DFT results

[RPBE at r²SCAN's lattice] 2H-AlN, oxygen atom occupying a nitrogen lattice site next to a carbon atom occupying a nitrogen lattice site (ON–CN), Cs-symmetric defect, net charge 0: mean distance from C to 4 Al neighbours (for the defect's C) = 1.893 Å, mean distance from O to 3 Al neighbours (for the defect's O) = 1.943 Å